Computed values

Bi2MgO4 (P42/mbc) / r²SCAN / bismuth 6s occupation number per atom: 1.6 / centroid of the occupied Bi 6s PDOS (E_VBM = 0): -8.22 eV / bismuth 6p occupation number per atom: 1.6 / centroid of the occupied Bi 6p PDOS (E_VBM = 0): -3.11 eV / oxygen 2p occupation number per atom: 5.1 / centroid of the occupied O 2p PDOS (E_VBM = 0): -2.15 eV
La6Au3N2 (I4/mmm) / r²SCAN / lanthanum 5d occupation number per atom: 1.9 / EF-referenced center of mass of the occupied La 5d partial DOS: -2.17 eV / lanthanum 4f occupation number per atom: 0.2 / EF-referenced center of mass of the occupied La 4f partial DOS: -2.27 eV / gold 5d occupation number per atom: 9.5 / EF-referenced center of mass of the occupied Au 5d partial DOS: -4.83 eV
NiRhAsO6 (P-31c) / r²SCAN+U / nickel 3d occupation number per atom: 8.1 / EF-referenced center of mass of the occupied Ni 3d partial DOS: -3.35 eV / rhodium 4d occupation number per atom: 6.8 / EF-referenced center of mass of the occupied Rh 4d partial DOS: -3.92 eV / arsenic 4s occupation number per atom: 0.7 / EF-referenced center of mass of the occupied As 4s partial DOS: -9.94 eV
Mg3As2 (trimagnesium diarsenide) (P4_2/nmc, no. 137) / r²SCAN / arsenic 4s occupation number per atom: 1.8 / centroid of the occupied As 4s PDOS (E_VBM = 0): -9.94 eV / arsenic 4p occupation number per atom: 5.0 / centroid of the occupied As 4p PDOS (E_VBM = 0): -1.75 eV